{"compound": "ordered MgS0.75Te0.25", "space_group": "Pm, no. 6", "system": "+2.25% uniaxial strain along [010], other dimensions held", "method": "PW91", "reciprocal of the direction-averaged inverse hole effective mass [m0]": 0.733}
{"compound": "Li2AuF5", "space_group": "Cmcm, no. 63", "method": "LDA", "remark": "doubtful: it relaxed to a cell whose proportions differ from the given one's by over 8%", "reciprocal of the direction-averaged inverse hole effective mass [m0]": 8.751}
{"compound": "fluorite magnesium fluoride", "system": "-3% uniaxial strain along [110]", "method": "PBEsol", "remark": "doubtful", "reciprocal of the direction-averaged inverse hole effective mass [m0]": 1.957}
{"compound": "TiRuTe", "space_group": "F-43m, no. 216", "system": "+1.5% biaxial strain in the (111) plane", "method": "PBE", "reciprocal of the direction-averaged inverse hole effective mass [m0]": 0.561, "E(ε) − E(0) [meV per atom]": 5.578, "average in-plane normal stress (+ tensile, − compressive) [GPa]": 3.069}
{"compound": "AlB4N3As2", "space_group": "Cm, no. 8", "method": "LDA", "reciprocal of the direction-averaged inverse hole effective mass [m0]": 0.470}
{"compound": "Cd3Pb5O8", "space_group": "Imm2, no. 44", "method": "LDA", "remark": "doubtful", "reciprocal of the direction-averaged inverse hole effective mass [m0]": 2.606}
{"compound": "BaSr2Ti3O9", "space_group": "P4/mmm", "method": "PBEsol", "remark": "doubtful", "reciprocal of the direction-averaged inverse hole effective mass [m0]": 1.169}
{"compound": "Hf3ZrS7Se", "space_group": "Cm, no. 8", "method": "PBE", "reciprocal of the direction-averaged inverse hole effective mass [m0]": 0.314}
{"compound": "tribarium tungstate", "space_group": "R-3, no. 148", "method": "PBEsol", "remark": "doubtful", "reciprocal of the direction-averaged inverse hole effective mass [m0]": 3.901}
{"compound": "KLaTi2O6", "space_group": "Pmm2, no. 25", "method": "PBEsol", "remark": "doubtful", "reciprocal of the direction-averaged inverse hole effective mass [m0]": 1.186}
{"compound": "KAg2PS4", "space_group": "I-42m, no. 121", "system": "+3% biaxial strain in the (100) plane", "method": "PBEsol", "remark": "doubtful", "reciprocal of the direction-averaged inverse hole effective mass [m0]": 0.665}
{"compound": "ordered InSe0.75S0.25", "space_group": "P3m1, no. 156", "method": "PBEsol+D3", "remark": "doubtful: the gap is so narrow that the bands may be inverted", "reciprocal of the direction-averaged inverse hole effective mass [m0]": 0.097}
{"compound": "GaI3O9", "space_group": "P63, no. 173", "system": "+3.6% biaxial strain in the (0001) plane", "method": "PBE", "remark": "doubtful", "reciprocal of the direction-averaged inverse hole effective mass [m0]": 6.438}
{"compound": "ordered Ga0.75Al0.25N", "space_group": "Pm, no. 6", "system": "+3% shear strain between [010] and [001]", "method": "PBEsol", "reciprocal of the direction-averaged inverse hole effective mass [m0]": 0.549, "E(ε) − E(0) [meV per atom]": 3.485, "shear stress component [GPa]": 3.340}
{"compound": "Ga4Te3S", "space_group": "P3m1", "method": "LDA (VWN)", "reciprocal of the direction-averaged inverse hole effective mass [m0]": 0.286}
{"compound": "Cs2AuScCl6", "space_group": "P-3m1, no. 164", "method": "PBE", "remark": "doubtful", "reciprocal of the direction-averaged inverse hole effective mass [m0]": 8.059}
{"compound": "ordered Zr0.75Hf0.25O2", "space_group": "P-4m2, no. 115", "method": "PBEsol", "remark": "doubtful", "reciprocal of the direction-averaged inverse hole effective mass [m0]": 1.579}
{"compound": "ScGe2SbTe5", "space_group": "P3m1, no. 156", "system": "+1% uniaxial strain along [11-20], other dimensions held", "method": "LDA", "reciprocal of the direction-averaged inverse hole effective mass [m0]": 0.128}
{"compound": "Sb4Se3SI4", "space_group": "Pm, no. 6", "system": "+1% uniaxial strain along [100]", "method": "PBE+D3(BJ)", "reciprocal of the direction-averaged inverse hole effective mass [m0]": 0.926, "E(ε) − E(0) [meV per atom]": 0.243, "tension-positive uniaxial stress [GPa]": 0.279}
{"compound": "Tl2Y2S3O", "space_group": "Pm, no. 6", "method": "PBE", "reciprocal of the direction-averaged inverse hole effective mass [m0]": 0.442}
{"compound": "sodium sulphate-V", "system": "+3% biaxial strain in the (001) plane", "method": "RPBE", "remark": "doubtful", "reciprocal of the direction-averaged inverse hole effective mass [m0]": 6.022}
{"compound": "polar orthorhombic zirconium dioxide", "method": "PBE", "reciprocal of the direction-averaged inverse hole effective mass [m0]": 1.892}
{"compound": "Hf2ZrO6", "space_group": "I4/mmm, no. 139", "system": "at 8 GPa", "method": "r2SCAN", "remark": "doubtful", "reciprocal of the direction-averaged inverse hole effective mass [m0]": 0.705}
{"compound": "Al4TeSe2S", "system": "sheet", "method": "PBE+D3(BJ)", "reciprocal of the direction-averaged inverse hole effective mass [m0]": 0.254}
{"compound": "Sc2Ge2Te5", "space_group": "P-3m1, no. 164", "method": "rVV10", "reciprocal of the direction-averaged inverse hole effective mass [m0]": 0.815, "GH [GPa]": 20.82, "VRH Young's modulus [GPa]": 52.36, "C11 [GPa]": 74.90, "C12 [GPa]": 20.25}
{"compound": "Sr2HfTiO6", "space_group": "I4/m, no. 87", "method": "r2SCAN", "remark": "doubtful", "reciprocal of the direction-averaged inverse hole effective mass [m0]": 1.845}
{"compound": "silver nitrate", "space_group": "R-3c, no. 167", "method": "r2SCAN", "reciprocal of the direction-averaged inverse hole effective mass [m0]": 2.321}
{"compound": "In6P5As", "space_group": "Cm, no. 8", "method": "r2SCAN", "reciprocal of the direction-averaged inverse hole effective mass [m0]": 0.162}
{"compound": "Mg6S2Se3Te", "space_group": "P3m1, no. 156", "method": "r2SCAN", "reciprocal of the direction-averaged inverse hole effective mass [m0]": 0.509}
{"compound": "Ge3SSeTe", "space_group": "P3m1, no. 156", "method": "PBEsol", "reciprocal of the direction-averaged inverse hole effective mass [m0]": 0.135, "GH [GPa]": 29.14, "VRH Young's modulus [GPa]": 72.82, "C11 [GPa]": 115.2, "C12 [GPa]": 26.72}
{"compound": "NaLaSn2O6", "space_group": "I-42m, no. 121", "method": "mBJ", "remark": "doubtful", "reciprocal of the direction-averaged inverse hole effective mass [m0]": 2.181}
{"compound": "MgLaLuS4", "space_group": "I4mm, no. 107", "method": "PBEsol", "reciprocal of the direction-averaged inverse hole effective mass [m0]": 0.734}